DFT results

formula & space group & system & functional & remark & result \\
\hline
α-alumina & R-3c, no. 167 & Ag atom occupying an Al lattice site (Ag_Al), q = -2, Ag relaxed off-site, no electron–phonon scattering, defect density 1e20 cm⁻³, isotropic average & HSE06 (partly with r2SCAN force constants) + T-matrix and Boltzmann transport & the same calculation in r2SCAN missed its lab check on dopants that give free carriers; the defect's scattering is probably a little low; may not be converged in the phonon mesh & lattice thermal conductivity at 200 K 37.6 W/(m K); lattice thermal conductivity at 400 K 19.0 W/(m K); lattice thermal conductivity at 600 K 13.4 W/(m K) \\
gas-phase formation of AlHF2 and SiHCl2F from AlF3 and SiH2Cl2 via ligand exchange & - & - & r2SCAN-D4//ωB97X-D3(BJ) & not checked against measurements & reaction enthalpy at 298 K 21.5 kJ/mol \\
Te + Re system (two neutral atoms in free space) & - & lowest-energy spin-unrestricted solution found & scalar-relativistic Hartree-Fock & unlike r2SCAN's & net number of unpaired spins (0.5 Å apart) 3; net number of unpaired spins (1 Å apart) 3; net number of unpaired spins (1.1 Å apart) 3; net number of unpaired spins (1.2 Å apart) 3; net number of unpaired spins (1.4 Å apart) 5; net number of unpaired spins (1.5 Å apart) 5 \\
As + Cs system (two neutral atoms in free space) & - & b = 0 trajectory on the lowest electronic state found, as a function of relative translational energy & scalar-relativistic Hartree-Fock & not checked against measurements & distance of closest approach (at 1 eV) 2.618 Å; distance of closest approach (at 3 eV) 2.316 Å; distance of closest approach (at 10 eV) 1.868 Å; distance of closest approach (at 30 eV) 1.547 Å; distance of closest approach (at 100 eV) 1.212 Å; distance of closest approach (at 300 eV) 0.929 Å \\